Simulation summary

* V26 Zr1 in Im-3m: r2SCAN density ρ 6.22 g/cc, cohesive energy per atom 4.70 eV per atom, total DOS at the Fermi energy 0.95 per eV per atom
* Ca3TeSeS in Imm2, (010) surface: r2SCAN surface formation energy 0.38 J/m2